Calculated properties

C2H6Cd (space group No. 14) by r2SCAN+D3(BJ) => mean distance from the Cd site to its 2 nearest neighbours 2.130 Å
C16H10CdN4S4 (space group No. 5) by rVV10 => mean distance from the Cd site to its 2 nearest neighbours 2.488 Å
Bi2CdS4 (space group No. 12) by DFT (r2SCAN) => mean distance from the Cd site to its 2 nearest neighbours 2.616 Å